Simulation summary

| formula | symmetry | case | method | result |
|---|---|---|---|---|
| monoclinic TiSe3 (titanium triselenide) | P2_1/m, no. 11 | temperature: 600, doping: 21 | a constant relaxation time in r2SCAN with spin-orbit coupling | Seebeck coefficient with 10²¹ electrons per cm³ at 600 K from the bands alone -127 μV/K; Seebeck coefficient with 10²¹ holes per cm³ at 600 K from the bands alone 80 μV/K |
| alpha-palladium chloride | - | temperature: 600, doping: 21 | a constant relaxation time in r2SCAN with spin-orbit coupling | Seebeck coefficient with 10²¹ electrons per cm³ at 600 K from the bands alone -144 μV/K; Seebeck coefficient with 10²¹ holes per cm³ at 600 K from the bands alone 225 μV/K |
| monoclinic CuKH2 | C2/c, no. 15 | temperature: 600, bands: hse06, doping: 21 | Boltzmann transport at a constant relaxation time (r2SCAN's bands fitted to HSE06's, with spin-orbit coupling) | Seebeck coefficient with 10²¹ electrons per cm³ at 600 K from the bands alone -49 μV/K; conductivity mass with 10²¹ electrons per cm³ at 600 K 0.54 mₑ; complexity factor with 10²¹ electrons per cm³ at 600 K 1.9; peak power factor with electrons at 600 K for 10 fs 18.1 μW/(cm K²); peak power factor with electrons at 600 K for 10 fs along the best axis 29.8 μW/(cm K²); ratio of the best axis's peak power factor with electrons at 600 K to the worst axis's at that doping 3.1 |
| orthorhombic RuMg2H4 | Cmcm, no. 63 | temperature: 600, bands: hse06, doping: 21 | Boltzmann transport at a constant relaxation time (r2SCAN's bands fitted to HSE06's, with spin-orbit coupling) | Seebeck coefficient with 10²¹ electrons per cm³ at 600 K from the bands alone -80 μV/K; conductivity mass with 10²¹ electrons per cm³ at 600 K 0.84 mₑ; complexity factor with 10²¹ electrons per cm³ at 600 K 2.1; peak power factor with electrons at 600 K for 10 fs 23.8 μW/(cm K²); peak power factor with electrons at 600 K for 10 fs along the best axis 28.8 μW/(cm K²); ratio of the best axis's peak power factor with electrons at 600 K to the worst axis's at that doping 1.4 |
| Li2Mo3S4 | R-3 | temperature: 600, bands: hse06, doping: 21 | Boltzmann transport at a constant relaxation time (r2SCAN's bands fitted to HSE06's, with spin-orbit coupling) | Seebeck coefficient with 10²¹ electrons per cm³ at 600 K from the bands alone -156 μV/K; conductivity mass with 10²¹ electrons per cm³ at 600 K 3.02 mₑ; complexity factor with 10²¹ electrons per cm³ at 600 K 1.1; peak power factor with electrons at 600 K for 10 fs 24.2 μW/(cm K²); peak power factor with electrons at 600 K for 10 fs along the best axis 28.2 μW/(cm K²); ratio of the best axis's peak power factor with electrons at 600 K to the worst axis's at that doping 1.7 |
| cubic TaRbCl6 | F-43m, no. 216 | temperature: 600, doping: 21 | a constant relaxation time in r2SCAN with spin-orbit coupling | Seebeck coefficient with 10²¹ electrons per cm³ at 600 K from the bands alone -183 μV/K; Seebeck coefficient with 10²¹ holes per cm³ at 600 K from the bands alone 195 μV/K |
| K2CuAs | Cmcm | - | a constant relaxation time in r2SCAN with spin-orbit coupling | Seebeck coefficient with 10²¹ electrons per cm³ at 600 K from the bands alone -64 μV/K; Seebeck coefficient with 10²¹ holes per cm³ at 600 K from the bands alone 175 μV/K |
| hexagonal KSe (dipotassium diselenide) | P6_3/mmc, no. 194 | temperature: 600, doping: 21 | a constant relaxation time in r2SCAN with spin-orbit coupling | Seebeck coefficient with 10²¹ electrons per cm³ at 600 K from the bands alone -57 μV/K; Seebeck coefficient with 10²¹ holes per cm³ at 600 K from the bands alone 104 μV/K |
| rhombohedral antimony(III) telluride | - | temperature: 600, doping: 21 | a constant relaxation time in r2SCAN with spin-orbit coupling | Seebeck coefficient with 10²¹ electrons per cm³ at 600 K from the bands alone -87 μV/K; Seebeck coefficient with 10²¹ holes per cm³ at 600 K from the bands alone 61 μV/K |
| orthorhombic ScSCl | Pmmn, no. 59 | temperature: 600, doping: 21 | a constant relaxation time in r2SCAN with spin-orbit coupling | Seebeck coefficient with 10²¹ electrons per cm³ at 600 K from the bands alone -182 μV/K; Seebeck coefficient with 10²¹ holes per cm³ at 600 K from the bands alone 71 μV/K |
| rhombohedral MgThH6 | R-3m, no. 166 | temperature: 600, doping: 21 | a constant relaxation time in r2SCAN with spin-orbit coupling | Seebeck coefficient with 10²¹ electrons per cm³ at 600 K from the bands alone -127 μV/K; Seebeck coefficient with 10²¹ holes per cm³ at 600 K from the bands alone 209 μV/K |
| K2MgH4 | I4/mmm | temperature: 600, bands: hse06, doping: 21 | Boltzmann transport at a constant relaxation time (r2SCAN's bands fitted to HSE06's, with spin-orbit coupling) | Seebeck coefficient with 10²¹ electrons per cm³ at 600 K from the bands alone -80 μV/K; conductivity mass with 10²¹ electrons per cm³ at 600 K 0.53 mₑ; complexity factor with 10²¹ electrons per cm³ at 600 K 4.2; peak power factor with electrons at 600 K for 10 fs 32.7 μW/(cm K²); peak power factor with electrons at 600 K for 10 fs along the best axis 34.3 μW/(cm K²); ratio of the best axis's peak power factor with electrons at 600 K to the worst axis's at that doping 1.2 |